Calculations on a (V_O + 2H) defect near the interface of GeO2 with the Ge(001) substrate (depth in a-GeO2 = 0.4 Å, relative to interface 1) with HISS (remark: one site in one model; one charge is only metastable; the same calculation in HSE06 missed its lab check) yield a Fermi energy relative to the Ge VBM at which charge states +1 and 0 are equally stable of -0.46 eV.
Calculations on a near-interface Ge DB (three Ge back bonds) with extra Cl in HfO2/Ge(001) (distance from interface 1 0.4 Å, within Ge, upper (001) face adjoining HfO2) with hybrid DFT (HSE06) (remark: one site in one model; one charge is only metastable; a lower structure may be missing; the passivant also bonds to other atoms; this method missed its lab check) yield a Fermi energy relative to the Ge VBM at which charge states +2 and 0 are equally stable of -0.49 eV.